First-principles data

Calculations on NiPd2F8 in C2/m with HSE yield a sizes of the largest moments within atomic spheres (Ni) of 1.74 μB and a sizes of the largest moments within atomic spheres (Pd) of 0.60 μB.
Calculations on Hf2ZrNi4Bi2Sb2 in I-42m with r²SCAN yield an electrons per atom (filled shells, Bi 6s) of 1.6, a band centre from the valence band top (filled shells, Bi 6s) of -11.30 eV, an electrons per atom (filled shells, Bi 6p) of 3.7, a band centre from the valence band top (filled shells, Bi 6p) of -2.91 eV, an electrons per atom (filled shells, Sb 5s) of 1.5 and a band centre from the valence band top (filled shells, Sb 5s) of -10.12 eV.